{"formula": "ordered Sn₁.₅Ge₀.₅C", "sg": "I-4m2", "case": "-2% uniaxial deformation along [110]", "xc": "PET-OMAD-S (machine-learned potential)", "strain energy [meV per atom]": 2.190, "σ (uniaxial, tension positive) [GPa]": -1.747}
{"formula": "Ru5Ir", "sg": "P-6m2", "case": "+1.6% uniaxial strain along [1-100]", "xc": "MACE-MPA-0 (machine-learned potential)", "strain energy [meV per atom]": 6.324, "σ (uniaxial, tension positive) [GPa]": 8.945}
{"formula": "Ba₃BPO₇", "sg": "P6₃mc", "case": "+0.75% uniaxial deformation along [0001]", "xc": "DFT (r2SCAN)", "strain energy [meV per atom]": 0.225, "σ (uniaxial, tension positive) [GPa]": 0.823}
{"formula": "orthorhombic tridymite (SiO2)", "sg": "C2221", "case": "-1% biaxial strain in the (001) plane", "xc": "non-SCC DFTB (tight binding)", "strain energy [meV per atom]": 0.629, "avg. in-plane stress (+ = tension) [GPa]": -0.726}